Simulation summary

Task: estimate the r2SCAN result for TiNbCAs [P$\bar{3}$m1].
Answer: density of states within about 0.4 eV of the Fermi energy 0.273 states/eV per atom

Q: What does r2SCAN give for Mg$_2$Y$_3$ [P4/mmm]?
A: The density of states within about 0.4 eV of the Fermi energy is 1.145 states/eV per atom.

Task: estimate the MVS result for V2Pd [P4/nmm].
Answer: density of states within about 0.4 eV of the Fermi energy 0.890 states/eV per atom

Q: What does r2SCAN give for Ni3Au5 [Cmmm]?
A: The density of states within about 0.4 eV of the Fermi energy is 0.904 states/eV per atom, the spin polarization near E$_F$ is -62.22 % and the largest atomic spin magnetic moment is 0.754 Bohr magnetons.

Task: estimate the r2SCAN result for a neutral Au vacancy in Ti5Au2Al [I4/mmm] (32-atom cell).
Answer: density of states within about 0.4 eV of the Fermi energy 1.052 states/eV per atom

Q: What does PBEsol give for a N substitutional on P (site 3 of 4) in AlB$_3$P$_4$ [R3m] (1 in 16)?
A: The density of states within about 0.4 eV of the Fermi energy is 0.054 states/eV per atom.

Task: estimate the HSE06 result for Mg$_2$RhAl$_3$ [R$\bar{3}$m].
Answer: density of states within about 0.4 eV of the Fermi energy 0.298 states/eV per atom

Q: What does r2SCAN give for neutral antisite Ru on the Ta sublattice in Ta$_2$W$_2$Ru [I4/mmm] (25-atom cell)?
A: The density of states within about 0.4 eV of the Fermi energy is 0.616 states/eV per atom.

Task: estimate the r2SCAN+D3(BJ) result for a Ga substitutional on vanadium in 1T-VS$_2$ (1 in 9).
Answer: density of states within about 0.4 eV of the Fermi energy 0.482 states/eV per atom, spin polarization near E$_F$ 71.59 %, total spin moment per cell 7.099 Bohr magnetons and largest atomic spin magnetic moment 1.131 Bohr magnetons

Task: estimate the PBEsol result for BaSr$_2$AlO [P4/mmm].
Answer: density of states within about 0.4 eV of the Fermi energy 0.679 states/eV per atom, arithmetic mean of the Voigt and Reuss shear moduli 23.90 GPa, polycrystalline Young's modulus (Hill) 59.91 GPa, maximum zone-centre phonon frequency ω$_{max}$ of the modelled cell 216.9 1/cm, Voigt-Reuss-Hill Poisson ratio ν$_{VRH}$ 0.254 and longitudinal wave velocity of the polycrystalline aggregate 4.149 km/s

Q: What does HISS give for a Co substitutional on Sn in Cu$_3$Sn [P6$_3$/mmc] (1 in 6)?
A: The density of states within about 0.4 eV of the Fermi energy is 0.210 states/eV per atom, the spin polarization near E$_F$ is -0.20 %, the total spin moment per cell is 2.075 Bohr magnetons and the largest atomic spin magnetic moment is 1.994 Bohr magnetons.

Q: What does HSE06 give for CaYPd$_6$ [P4/mmm]?
A: The density of states within about 0.4 eV of the Fermi energy is 0.351 states/eV per atom.

Q: What does LDA give for Ti$_3$TaGe$_2$Si$_6$ [C222]?
A: The density of states within about 0.4 eV of the Fermi energy is 0.296 states/eV per atom.

Q: What does MS2 give for a neutral N vacancy (next to 5 Ti and 1 V) in ZrTi6VN4 [Amm2] (24-atom cell)?
A: The density of states within about 0.4 eV of the Fermi energy is 0.631 states/eV per atom.

Task: estimate the r2SCAN+SOC result for a Zn substitutional on In (site 1 of 2) in Ca$_2$In$_3$ [Fdd2] (1 in 18).
Answer: density of states within about 0.4 eV of the Fermi energy 0.456 states/eV per atom

Q: What does r2SCAN+rVV10 give for neutral interstitial Li in Ba$_3$ZrCr$_2$O$_9$ [P$\bar{3}$m1] (30-atom cell)?
A: The density of states within about 0.4 eV of the Fermi energy is 0.306 states/eV per atom, the spin polarization near E$_F$ is 100 %, the total spin moment per cell is 9 Bohr magnetons and the largest atomic spin magnetic moment is 2.105 Bohr magnetons.

Q: What does mBEEF give for V substituting for Cr in Cr4AgZnS8 [F-43m] (25% V)?
A: The density of states within about 0.4 eV of the Fermi energy is 0.322 states/eV per atom, the spin polarization near E$_F$ is 80.11 %, the total spin moment per cell is 10.01 Bohr magnetons and the largest atomic spin magnetic moment is 3.035 Bohr magnetons.

Task: estimate the r2SCAN+SOC result for a Pb substitutional on In (site 1 of 2) in Y$_9$In$_3$O$_2$ [P$\bar{3}$m1] (1 in 6).
Answer: density of states within about 0.4 eV of the Fermi energy 0.810 states/eV per atom

Q: What does SCAN give for a Sn substitutional on Zn in Mg$_6$ZnAl [C2/m] (1 in 4)?
A: The density of states within about 0.4 eV of the Fermi energy is 0.373 states/eV per atom.

Q: What does r2SCAN give for a Pb substitutional on Mg in MgLa$_2$InN [P4/mmm] (1 in 6)?
A: The density of states within about 0.4 eV of the Fermi energy is 0.347 states/eV per atom.

Task: estimate the N12 result for MgSnIn4S8 [R3m].
Answer: density of states within about 0.4 eV of the Fermi energy 0.171 states/eV per atom

Q: What does HISS give for a Re substitutional on W in VWRhPt [Pmmm] (1 in 8)?
A: The density of states within about 0.4 eV of the Fermi energy is 0.359 states/eV per atom.

Task: estimate the HSE06 result for YPt$_2$Ge [P6$_3$/mmc].
Answer: density of states within about 0.4 eV of the Fermi energy 0.283 states/eV per atom

Q: What does mTASK give for a Hf substitutional on Zr (site 1 of 2) in Zr$_3$N$_2$ [C2/m] (1 in 21)?
A: The density of states within about 0.4 eV of the Fermi energy is 0.379 states/eV per atom.